{"formula": "bare Si(100), with buckled dimers (p(2×2))", "case": "one impact of a neutral 50 eV Kr atom, incident along the normal, aimed at a point 0.1 Å from the highest Si atom, on a line that passes 0.10 Å from Si at the top and 1.82 Å from Si 1.4 Å below the top, slab at 0 K, at the moment of the greatest force on the projectile", "xc": "PBEsol on r²SCAN geometries", "remark": "not checked against measurements; one trajectory, not a mean", "P.E. w.r.t. the resting slab and a non-interacting projectile [eV]": 11.39}
{"formula": "hydroxylated α-cristobalite SiO2(101) with 4.9 nm⁻² single (≡Si–OH) silanols", "case": "one impact of a neutral 25 eV Ar atom, incident along the normal, aimed at a point 0.1 Å from the highest Si atom, on a line that passes 0.87 Å from O at the top and 1.68 Å from H 0.1 Å above the top, slab at 0 K, at the moment of the greatest force on the projectile", "xc": "RPBE on r²SCAN geometries", "remark": "not checked against measurements; one trajectory, not a mean", "P.E. w.r.t. the resting slab and a non-interacting projectile [eV]": 6.92}